Computed values

When gaseous TiCpF⁺ (doublet, cation of: (cyclopentadienyl)fluorotitanium) is calculated with ωB97X-D3(BJ), the Hirshfeld charge of the titanium atom is 0.89 e, the total Hirshfeld charge of the cyclopentadienyl group is 0.33 e, the Hirshfeld charge of the fluorine atom is -0.22 e, the Hirshfeld spin population ρ_spin(Ti) is 0.97, the total Hirshfeld spin population of the C5H5 fragment is 0.04 and the Hirshfeld spin population ρ_spin(F) is -0.01. We ran ωB97X-D3(BJ) on gaseous Ti(OEt)4⁺ (doublet, cation of: tetraethoxotitanium) and found that its Hirshfeld charge of the titanium atom is 0.67 e, its least positive Hirshfeld charge on one ethoxo ligand is -0.02 e, its most positive Hirshfeld charge on one ethoxo ligand is 0.39 e, its Hirshfeld spin population ρ_spin(Ti) is 0.00, its lowest Hirshfeld spin population on one ethoxo ligand is 0.00 and its highest Hirshfeld spin population on one ethoxo ligand is 0.95. When gaseous Ti(MeCp)Br3 (name: tribromo(methylcyclopentadienyl)titanium) is calculated with ωB97X-D3(BJ), the Hirshfeld charge of the titanium atom is 0.28 e, the Hirshfeld partial charge of the methylcyclopentadienyl (MeCp) ligand is 0.19 e and the partial charge per Br atom (Hirshfeld) is -0.16 e. When gaseous TiCp(OMe)2 (name: (cyclopentadienyl)dimethoxotitanium) is calculated with ωB97X-D3(BJ), the Hirshfeld charge of the titanium atom is 0.45 e, the total Hirshfeld charge of the cyclopentadienyl group is -0.03 e, the Hirshfeld charge summed over the atoms of a single methoxo ligand is -0.21 e, the Hirshfeld spin population ρ_spin(Ti) is 0.93, the total Hirshfeld spin population of the C5H5 fragment is 0.07 and the ρ_spin(Hirshfeld) per OMe ligand is 0. When gaseous TiCl3(OSiH3) (name: trichloro(siloxo)titanium) is calculated with ωB97X-D3(BJ), the Hirshfeld charge of the titanium atom is 0.51 e, the partial charge per Cl atom (Hirshfeld) is -0.14 e and the Hirshfeld charge on the siloxo ligand is -0.10 e.